Calculated properties

r2SCAN+U predicts that Ba<sub>2</sub>NiCrO<sub>6</sub> (space group Fm-3m) has an atomic volume of 12.3 Å³ per atom.

an optimally tuned hybrid (PBE-based, with a spin-orbit correction) gives Cs<sub>2</sub>SnI<sub>2</sub>Br<sub>4</sub> (space group I4/mmm) a calculated difference between the minimum direct gap and the fundamental gap with the optimally tuned hybrid functional of 0.00 eV.

r²SCAN predicts that Zn<sub>3</sub>FeSe<sub>4</sub> (space group Cm) has a formation energy per atom of -0.70 eV per atom.

HSE06 gives BeAlBO4 (space group R3) a net magnetization of 0.00 μB/atom.

r2SCAN+U predicts that FeTiI<sub>4</sub> (space group P-3m1) has a net magnetization of 0.00 μB/atom.

r2SCAN+U gives Y2MnCrO6 (space group P21/c) a largest local moment of 3.33 Bohr magnetons, a saturation magnetization of 0.00 T and an energy gain of the FM state over the most stable alternative spin configuration of -8 meV per magnetic atom.

r2SCAN+rVV10 predicts that Cs2KYBr6 (space group P42/m) has a mass per unit volume of 4.06 g/cm³, an energy above the convex hull of competing phases of 4 meV/atom and an atomization energy per atom of 3.70 eV per atom.

r²SCAN gives Fe<sub>3</sub>CoP<sub>4</sub> (space group Pmc2<sub>1</sub>) a largest local moment of 1.03 Bohr magnetons, a saturation magnetization of 0.00 T and an absolute DOS spin polarization at E<sub>F</sub> of 0.0 %.

a learned potential, which relaxed it where DFT didn't gives RbGd3Te3S2 (space group R3m) a MLIP-relaxed volume of 31.27 Å³ per atom, a ML-potential formation energy at its own relaxed geometry of -1.827 eV per atom and a ΔE<sub>hull</sub> from MLFF-only structural relaxation of 63 meV/atom.

r²SCAN gives Rb<sub>2</sub>TlAlH<sub>6</sub> (space group Fm-3m) a formation energy per atom of -0.18 eV per atom.

r2SCAN+rVV10 gives Li2CuO2 (space group Immm) a calculated E<sub>gap</sub> of 1.30 eV.

PBE predicts that Zr<sub>4</sub>W<sub>3</sub> (space group P6/mmm) has a bulk modulus K of 157 GPa.

r²SCAN gives titanium orthosilicate (TiSiO<sub>4</sub>) (space group I4<sub>1</sub>/amd) an atomic volume of 9.7 Å³ per atom.

HSE06 predicts that BeSiO<sub>3</sub> (space group R-3c) has a calculated E<sub>gap</sub> of 8.12 eV.

r2SCAN+rVV10 predicts that UNS (space group P4/nmm) has a mass per unit volume of 10.01 g/cm³, an energy above the convex hull of competing phases of -52 meV/atom, an atomization energy per atom of 6.38 eV per atom and an electronic DOS g(E<sub>F</sub>) of 0.69 per eV per atom.

r²SCAN predicts that CaMgRh<sub>2</sub>B<sub>2</sub> (space group P-3m1) has a formation energy per atom of -0.40 eV per atom.